DFT results

With r2SCAN+U, at 0 K, by one route, we obtain for tetragonal FeNbO6Pb2 (I4mm, tetragonal) a P_s of 96.5 μC/cm2. As measured, PbFe0.5Nb0.5O3 (alloy, perovskite) has a spontaneous polarisation of 65 μC/cm² (film, saturation polarisation, approximate).
With r2SCAN+U, at 0 K, by one route, we obtain for MnTiO3 (R3c) a P_s of 89.2 μC/cm2.
With r2SCAN+D4, at 0 K, by one route, we obtain for tetragonal Bi2Cl7Se2 (P4/n, tetragonal) a P_s of 0 μC/cm2.
With r2SCAN, at 0 K, by one route, we obtain for rhombohedral CuIn7Na6Se14 (R3, rhombohedral) a P_s of 6.0 μC/cm2.
With r2SCAN+rVV10, at 0 K, by one route, we obtain for tetragonal BrI2Li2Rb (P-4m2, tetragonal) a P_s of 0 μC/cm2.
With r2SCAN+D4, at 0 K, by one route, we obtain for Bi2Ge4Se7 (Cm) a P_s of 44.4 μC/cm2.